First-principles data

GFN1-xTB (tight binding) predicts that Pb3MgSe4 [R-3m, no. 166] (uniaxially strained by -1.5% along [1-100]) has a strain-induced change in total energy of 1.050 meV/atom and an axial stress under uniaxial loading (tensile positive) of -0.921 GPa. DFT (r2SCAN) gives LiZn2AlO4 [I-42m, no. 121] an average electron effective mass of 0.34 mₑ.